First-principles data

compound & method & remark & molybdenum-nitrogen distance in the activated complex (bond being broken) [Å] & forming N-H bond distance at the TS [Å] & transition-state imaginary-mode wavenumber with immobile slab atoms, sign dropped [1/cm] & q_Bader(ads) at the TS [e] & change in forward activation energy on including zero-point energy [eV] \\
\hline
reaction Mo(N(CH3)2)2* + H* → Mo(N(CH3)2)* + HN(CH3)2* on Mo/Si-terminated tetragonal MoSi2(110) & rev-vdW-DF2 & the saddle is only one stage's, and another may be higher; DFT didn't follow the whole path & 2.86 & 1.03 & 182 & -0.14 & 0.16 \\